Relaxed structures from a DFT study of cleavage through a sheet of Sn on Rh sites in the (111) plane of Rh (Fm-3m); 4.0 Sn per nm² or 1 per 4 primitive cells of the plane, neutral cell, cut between atomic planes 2.19 Å apart

They can include metastable forms, forms that only their symmetry keeps from distorting, and reference structures, such as a clean host or a free molecule. Many lattices were held, and may come from another functional. Learned potentials proposed many of the starting structures, and made any amorphous part.

A slab (27 Rh and 1 Sn atoms), relaxed in r2SCAN with the first 4 atoms held:
28
Lattice="5.3743 0 0 2.6871 4.6543 0 0 0 25.7" pbc="T T F"
Rh 1.344 0.775 12.832
Rh 4.031 0.775 12.832
Rh 2.688 3.103 12.832
Rh 5.375 3.103 12.832
Rh 1.344 0.775 6.295
Rh 4.031 0.772 6.302
Rh 2.684 3.105 6.302
Rh 5.378 3.105 6.302
Rh 2.689 1.552 8.44
Rh 5.373 1.552 8.44
Rh 4.031 3.877 8.44
Rh 6.718 3.878 8.447
Rh 0.001 0 10.623
Rh 2.686 0 10.623
Rh 1.344 2.326 10.623
Rh 4.031 2.327 10.629
Rh 2.688 1.552 15.04
Rh 5.374 1.552 15.04
Rh 4.031 3.878 15.04
Rh 6.718 3.878 15.005
Rh 0.009 0.005 17.227
Rh 2.679 0.005 17.227
Rh 1.344 2.317 17.227
Rh 4.031 2.327 17.224
Rh 4.031 0.784 19.371
Rh 2.695 3.098 19.371
Rh 5.367 3.098 19.371
Sn 1.344 0.775 19.8

A periodic cell of the crystal with a sheet of the guest (Rh27Sn), relaxed in r2SCAN:
{"group": "R-3m", "cell": {"a": 5.374, "c": 46.486}, "sites": [["Rh", "6c", 0, 0, 0.143], ["Rh", "6c", 0, 0, 0.2855], ["Rh", "6c", 0, 0, 0.4297], ["Rh", "9e", 0, 0.5, 0], ["Rh", "18h", 0.0003, 0.5002, 0.857], ["Rh", "18h", 0.0003, 0.5002, 0.4289], ["Rh", "18h", 0.0039, 0.502, 0.2847], ["Sn", "3a", 0, 0, 0]]}
